DFT results

When Sc3CuRh2Ga3 [P-62m, No. 189] is calculated with PET-OMAD-S (machine-learned potential), the compression modulus is 109 GPa.
When HfNb3Ga2N2 [P3m1, No. 156] is calculated with SevenNet-0 (machine-learned potential), the second-order elastic constant C44 is 52.98 GPa, the Poisson's ratio νH in the Hill approximation is 0.378, the longitudinal acoustic velocity (polycrystalline average) is 5.067 km s⁻¹, the vt (polycrystal) is 2.245 km s⁻¹ and the θD from elastic constants is 307.2 K.